Calculated properties

| Formula | Symmetry | System | Functional | Remark | Result |
|---|---|---|---|---|---|
| tetragonal Co4WTi5 | P4/mmm | - | r²SCAN | - | D(E) averaged from about 0.2 eV below to about 0.2 eV above E_F 0.971 states/eV per atom |
| CaPd4In2 | - | (100) film, about 12 Å thick (on the ordered crystal's own axes), with Ba for the outermost Ca | HSE | - | D(E) averaged from about 0.2 eV below to about 0.2 eV above E_F 0.287 states/eV per atom |
| PdIn2 | Fm-3m | (111) surface, 11.0 Å film | r²SCAN | doubtful | D(E) averaged from about 0.2 eV below to about 0.2 eV above E_F 0.575 states/eV per atom |
| monoclinic Ir8Fe3 | C2/m | (100)-oriented surface, 4.1 Å thin film | HISS | - | D(E) averaged from about 0.2 eV below to about 0.2 eV above E_F 0.423 states/eV per atom; spin polarisation of the electronic states near the Fermi level -21.16 %; maximum spin magnetic moment on a single atom 3.642 μ_B |